Simulation summary

## Ca2VO4 [I4/mmm], on the lattice of Sr2VO4
TM results
electronic DOS in a window of about ±0.2 eV centered on the Fermi energy: 0.320 states/eV per atom
spin polarisation near the Fermi level: 91.48 %
largest on-site spin moment: 0.938 μB

## CaNi3ZnAl [P2/m], -0.5% uniaxial strain along [100]
r2SCAN+rVV10 results
electronic DOS in a window of about ±0.2 eV centered on the Fermi energy: 0.535 states/eV per atom
E(ε) − E(0): 0.174 meV per atom
uniaxial normal stress (compression negative): -0.738 GPa

## PbSiGe2 [C2/m]
DFT-LDA results
electronic DOS in a window of about ±0.2 eV centered on the Fermi energy: 0.087 states/eV per atom
VRH shear modulus G: 40.26 GPa
E_Hill: 99.32 GPa
isotropic Poisson ratio (VRH): 0.233
v_L (polycrystal): 4.241 km/s
transverse wave speed c_T in a polycrystalline solid: 2.501 km/s

## FeIr4 [R-3m]
r2SCAN meta-GGA results
electronic DOS in a window of about ±0.2 eV centered on the Fermi energy: 0.897 states/eV per atom
spin polarisation near the Fermi level: -12.81 %
largest on-site spin moment: 3.065 μB

## CaCu3 [R-3m]
r2SCAN+SOC results
electronic DOS in a window of about ±0.2 eV centered on the Fermi energy: 0.385 states/eV per atom
Fermi velocity averaged over the Fermi surface: 7.423 10⁵ m/s

## Sc3N2 [P-3m1], +0.5% biaxial strain in the (0001) plane
WC results
electronic DOS in a window of about ±0.2 eV centered on the Fermi energy: 0.319 states/eV per atom

## In3BN2P2 [P-4m2], +1.5% biaxial strain in the (001) plane, other dimensions held
r2SCAN+SOC results
electronic DOS in a window of about ±0.2 eV centered on the Fermi energy: 0.090 states/eV per atom
E(ε) − E(0): 5.667 meV per atom
mean in-plane stress σ_∥ (positive = tensile): 3.509 GPa

## FeCoAl2 [Fm-3m], at 5 GPa
HSE06 hybrid DFT results
electronic DOS in a window of about ±0.2 eV centered on the Fermi energy: 0.247 states/eV per atom
Fermi velocity averaged over the Fermi surface: 7.868 10⁵ m/s

## Sc2Ni2GeSi [P-6m2], on the lattice of Nd2Ni2GeSi
HISS results
electronic DOS in a window of about ±0.2 eV centered on the Fermi energy: 0.744 states/eV per atom

## IrRhZnSi [F-43m]
GGA-PBEsol results
electronic DOS in a window of about ±0.2 eV centered on the Fermi energy: 0.465 states/eV per atom
Fermi velocity averaged over the Fermi surface: 3.972 10⁵ m/s
VRH shear modulus G: 59.36 GPa
E_Hill: 165.1 GPa
elastic modulus C11: 303.1 GPa
elastic modulus C12: 225.7 GPa

## TaIrAl [Imma]
GGA-PBEsol results
electronic DOS in a window of about ±0.2 eV centered on the Fermi energy: 0.885 states/eV per atom
VRH shear modulus G: 113.4 GPa
E_Hill: 294.7 GPa
isotropic Poisson ratio (VRH): 0.299
v_L (polycrystal): 5.198 km/s
transverse wave speed c_T in a polycrystalline solid: 2.784 km/s

## SrAg [Pm-3m], on the lattice of SrMg
GGA-PBEsol results
electronic DOS in a window of about ±0.2 eV centered on the Fermi energy: 0.902 states/eV per atom
Fermi velocity averaged over the Fermi surface: 5.491 10⁵ m/s
free-carrier plasma energy averaged over all directions: 5.288 eV
orientation-averaged ρλ product: 12.04 10⁻¹⁶ Ω m²

## ZrVSe2Te2 [P2/m]
rVV10 results
electronic DOS in a window of about ±0.2 eV centered on the Fermi energy: 0.485 states/eV per atom
spin polarisation near the Fermi level: 65.55 %
VRH shear modulus G: 19.47 GPa
E_Hill: 49.34 GPa
largest on-site spin moment: 1.414 μB
isotropic Poisson ratio (VRH): 0.267

## V6Mo [R-3], +3% biaxial strain in the (0001) plane, other dimensions held
HSE06 hybrid DFT results
electronic DOS in a window of about ±0.2 eV centered on the Fermi energy: 1.076 states/eV per atom
E(ε) − E(0): 31.41 meV per atom
mean in-plane stress σ_∥ (positive = tensile): 11.63 GPa

## NiInAs [P4/nmm]
HSE06 hybrid DFT results
electronic DOS in a window of about ±0.2 eV centered on the Fermi energy: 0.334 states/eV per atom

## Ba2Ag [I4/mcm], on the lattice of Ca2Ag
r2SCAN+SOC results
electronic DOS in a window of about ±0.2 eV centered on the Fermi energy: 0.891 states/eV per atom

## Sc2In2S [R-3m]
AM05 results
electronic DOS in a window of about ±0.2 eV centered on the Fermi energy: 0.644 states/eV per atom

## alpha-Ti, -1.2% biaxial strain in the (10-10) plane
LDA (VWN) results
electronic DOS in a window of about ±0.2 eV centered on the Fermi energy: 1.220 states/eV per atom
Fermi velocity averaged over the Fermi surface: 2.559 10⁵ m/s

## Ba2CuSe3 [Immm]
HISS results
electronic DOS in a window of about ±0.2 eV centered on the Fermi energy: 0.095 states/eV per atom

## BaCaAuGa [R3m], on the lattice of BaCaIrGa
TM results
electronic DOS in a window of about ±0.2 eV centered on the Fermi energy: 0.851 states/eV per atom

## 2H-VSe2
rVV10 results
remark: doubtful
electronic DOS in a window of about ±0.2 eV centered on the Fermi energy: 0.292 states/eV per atom

## La3In2 [Immm], -2.4% biaxial strain in the (010) plane
HSE06 hybrid DFT results
electronic DOS in a window of about ±0.2 eV centered on the Fermi energy: 0.613 states/eV per atom
E(ε) − E(0): 9.169 meV per atom
mean in-plane stress σ_∥ (positive = tensile): -1.970 GPa

## Zr4InGeN2 [P-6m2]
r2SCAN+D3(BJ)-ATM results
electronic DOS in a window of about ±0.2 eV centered on the Fermi energy: 0.414 states/eV per atom

## BaAu2Sn2 [I4/mmm], +4.5% shear strain between [110] and [001]
SCAN results
electronic DOS in a window of about ±0.2 eV centered on the Fermi energy: 0.429 states/eV per atom